- SnAg$_{5}$(100) slab (space group C2/m, #12), t$_{film}$ = 9.5 Å: HISS vacuum work function 4.51 eV